Crystal; Space group; Case; Functional; Result
Pb2HfTiO6; No. 99; +1.5% equibiaxial strain in (100); MACE-MPA-0 (machine-learned potential); volume per atom 14 Å³ per atom
Si3C2Ge; No. 156; external pressure of 2 GPa; r²SCAN; calculated band gap 0.0 eV